Simulation summary

| crystal | system | functional | remark | result |
|---|---|---|---|---|
| B substituting for Si at the coincidence interface of Si-terminated NiSi2(111) with Ti-terminated TiN(111) | on the most loosely packed Si site, 0.88 nm²/solute, 7:12 matched surface cells, rotated 10.9°, TiN strained by -2.8%/-2.8% | r2SCAN | not checked against measurements; an idealized interface, with no sites tried inside the TiN | segregation energy relative to a substitutional site in bulk NiSi2 (negative = favorable segregation) 0.32 eV |
| substitutional S on the Ni sublattice at the Σ5 (210)/[001] STGB in fluorite NiSi2 | solute coverage of one atom per 1.30 nm² | r2SCAN | not checked against measurements | solute binding energy at the most stable site relative to a substitutional site in bulk NiSi2, negative if bound -2.82 eV |
| Cl substituting for Ni at the metastable form of the coincidence interface of Si-terminated NiSi2(111) with O-terminated α-quartz SiO2(0001) | solute on an Ni site 0.3 Å from the interface, one per 0.88 nm², 7:4 cell match, 19.1° rotation, SiO2 strain 2.4% and 2.4% | r2SCAN | not checked against measurements; an idealized interface, with no sites tried inside the SiO2; the partner has distorted; the clean interface may be only metastable; a lower, rearranged form isn't counted; the solute relaxes over 1 Å off that site | segregation energy relative to a substitutional site in bulk NiSi2 (negative = favorable segregation) -5.67 eV |